Within optB88-vdW//rev-vdW-DF2, BH2F on Rh(100) (remark: the same calculation in rev-vdW-DF2 missed its lab check on binding energies; some starts fell apart, so it may be short-lived) is found to have a harmonic free energy of adsorption at 10 Pa (200 °C) of 0.78 eV, a harmonic free energy of adsorption at 10 Pa (300 °C) of 0.95 eV and a harmonic free energy of adsorption at 10 Pa (400 °C) of 1.12 eV.

iPr-dad adsorbed on Al-terminated NiAl(100) (iPr-dad: 1,4-diisopropyl-1,4-diazabutadiene) was studied in optB88-vdW//rev-vdW-DF2 (remark: the same calculation in rev-vdW-DF2 missed its lab check on binding energies), where its harmonic free energy of adsorption at 10 Pa (200 °C) equals -2.81 eV, its harmonic free energy of adsorption at 10 Pa (300 °C) equals -2.48 eV and its harmonic free energy of adsorption at 10 Pa (400 °C) equals -2.16 eV.

Within r2SCAN+rVV10//rev-vdW-DF2, SiI4 on the Co/Si-terminated (110) surface of CoSi2 (remark: the same calculation in rev-vdW-DF2 missed its lab check on binding energies) is found to have a harmonic free energy of adsorption at 10 Pa (200 °C) of -0.01 eV, a harmonic free energy of adsorption at 10 Pa (300 °C) of 0.24 eV and a harmonic free energy of adsorption at 10 Pa (400 °C) of 0.50 eV.

Within rev-vdW-DF2, CH2CCHCCH on Ir(100) (remark: this method missed its lab check on binding energies) is found to have a harmonic free energy of adsorption at 10 Pa (200 °C) of -4.21 eV, a harmonic free energy of adsorption at 10 Pa (300 °C) of -3.87 eV and a harmonic free energy of adsorption at 10 Pa (400 °C) of -3.54 eV.

Al(Me-amd)(CH3)2 adsorbed on Al/Cu-terminated η2-CuAl(001) (axes b < c < a) (Me-amd: N,N'-dimethylacetamidinate) was studied in optB88-vdW//rev-vdW-DF2 (remark: the same calculation in rev-vdW-DF2 missed its lab check on binding energies), where its harmonic free energy of adsorption at 10 Pa (200 °C) equals -0.43 eV, its harmonic free energy of adsorption at 10 Pa (300 °C) equals -0.08 eV and its harmonic free energy of adsorption at 10 Pa (400 °C) equals 0.27 eV.

Within optB88-vdW//rev-vdW-DF2, Al(CH3CH(CH2)CH3)2(CH3) adsorbed on Al-terminated D023-ZrAl3(110) (remark: the same calculation in rev-vdW-DF2 missed its lab check on binding energies; some starts fell apart, so it may be short-lived) is found to have a harmonic free energy of adsorption at 10 Pa (200 °C) of 0.10 eV, a harmonic free energy of adsorption at 10 Pa (300 °C) of 0.42 eV and a harmonic free energy of adsorption at 10 Pa (400 °C) of 0.73 eV.

Al(C2H5)2Cl on the Al/Sc-terminated (111) surface of Al3Sc was studied in rev-vdW-DF2 (remark: this method missed its lab check on binding energies), where its harmonic free energy of adsorption at 10 Pa (300 °C) equals -0.11 eV and its harmonic free energy of adsorption at 10 Pa (400 °C) equals 0.16 eV.

Within r2SCAN+rVV10//rev-vdW-DF2, Ru(dmbd)(CO)3 adsorbed on Al/Ru-terminated RuAl(110) (dmbd: 2,3-dimethylbutadiene) (remark: the same calculation in rev-vdW-DF2 missed its lab check on binding energies; some starts fell apart, so it may be short-lived; the slab's lower magnetic state isn't used) is found to have a harmonic free energy of adsorption at 10 Pa (200 °C) of -2.04 eV, a harmonic free energy of adsorption at 10 Pa (300 °C) of -1.70 eV and a harmonic free energy of adsorption at 10 Pa (400 °C) of -1.37 eV.